Computed values

Q: What does HSE06 (on a learned potential's structures, which DFT didn't relax again where its forces were small, with any size correction from that potential's own relaxations, and in HSE06's lattice) give for Ni6V2O9 (P-1)?
A: The migration barrier for interstitial Cu along the easiest path, by HSE06 is 4.51 eV.